Task: estimate the r2SCAN+rVV10 result for cubic magnesium sulfide (100) with a cubic TiRe(110) overlayer.
Answer: shortest interfacial contact distance 2.49 Å and interface dipole barrier 2.19 eV

Q: What does r2SCAN+rVV10 with HSE06 band edges give for the orthorhombic titanium monosilicide (001)/cubic uranium dinitride (111) interface (remark: this method failed a lab check: a barrier's change between two metals on one substrate)?
A: The electron injection barrier is 0.20 eV and the hole injection barrier is 1.14 eV.

Q: What does HSE06 + spin-orbit coupling give for the interface of InxAl1−xN (x = 0.25) with gallium nitride on a (10−10) GaN substrate?
A: The calculated energy gap of the second layer is 3.222 eV.

Task: estimate the r2SCAN+rVV10 with HSE06 band edges result for a tetragonal CaZnF4(001)/tetragonal Si3Ge(110) [diamond structure (100)] stack.
Answer: valence band offset (film relative to the substrate) -6.31 eV and conduction band offset (film relative to the substrate) 0.69 eV

Q: What does r2SCAN with HSE06 band edges give for the crystalline NbWC2/alumina interface, interfacial oxygen 2 nm⁻² (remark: a learned potential made the glass; doubtful)?
A: The hole injection barrier is 3.299 eV.

Task: estimate the r2SCAN+rVV10 result for orthorhombic calcium metaborate (001) with a cubic NdZn(110) overlayer.
Answer: shortest interfacial contact distance 2.44 Å and interface dipole barrier 1.13 eV

Task: estimate the r2SCAN result for Y0.7Al0.3O1.5 deposited on gallium nitride (remark: a learned potential made the glass).
Answer: insulator density 4.474 g cm⁻³ and ion-clamped dielectric constant of the insulator 3.484

Q: What does HSE06 + spin-orbit coupling give for Cd0.8125Mg0.1875Se0.375Te0.625/CdTe on CdTe(001)?
A: The conduction band offset (second layer relative to the first layer) is 0.116 eV, the valence band offset (first layer relative to the second layer) is -0.192 eV, the calculated energy gap of the first layer is 1.342 eV and the calculated energy gap of the second layer is 1.266 eV.

Q: What does r2SCAN+rVV10 give for tetragonal zinc gallium selenide (100) with a cubic YbIn(110) overlayer (remark: this method failed a lab check: work of separation)?
A: The work of separation per unit area is 1.07 J/m2.

Task: estimate the a dielectric-dependent hybrid + spin-orbit coupling result for SrSn0.5Ti0.5O3/SrSnO3 on PrScO3(001).
Answer: valence band offset (first layer relative to the second layer) 0.422 eV, calculated energy gap of the first layer 5.014 eV and calculated energy gap of the second layer 4.331 eV

Q: What does r2SCAN+rVV10 with HSE06 band edges give for Pnma TlF3(101) on P-1 HfZrO4(001) [baddeleyite (001)]?
A: The valence band offset (film relative to the substrate) is -2.36 eV and the conduction band offset (film relative to the substrate) is -4.49 eV.

Task: estimate the r2SCAN result for S_Si at the CoSi2(110)/Si(110) interface (0.8×10¹⁴ atoms/cm²) (remark: the contact is strongly strained; an idealized interface; this method failed its lab check).
Answer: energy of segregation from the silicon interior to the interface -1.39 eV and segregation energy from bulk CoSi2 -0.71 eV